With DD-r2SCAN, we obtain for As on Si's site next to Cl on C's site in 4H-SiC (space group P63mc) (in its lowest form at each charge) (remark: not checked against measurements) a relaxation volume (charge +1, Fermi level at the valence band top) of 15.8 Å³, a relaxation volume (charge +1, Fermi level at the conduction band bottom) of 16.3 Å³, a slope of the formation energy with tensile biaxial strain in the (001) plane (charge +1, Fermi level at the valence band top) of -424 meV/%, a slope of the formation energy with tensile strain under uniaxial stress along [100] (charge +1, Fermi level at the valence band top, minimum over orientations) of -177 meV/% and a slope of the formation energy with tensile strain under uniaxial stress along [100] (charge +1, Fermi level at the valence band top, maximum over orientations) of -152 meV/%.
With DD-r2SCAN, we obtain for an yttrium–yttrium defect pair (Y_Hf–Y_Hf) in zircon-type hafnium orthosilicate (lowest formation energy configuration for each q) (remark: not checked against measurements) a relaxation volume (charge -1, Fermi level at the valence band top) of 18.5 Å³ and a relaxation volume (charge -1, Fermi level at the conduction band bottom) of 14.6 Å³.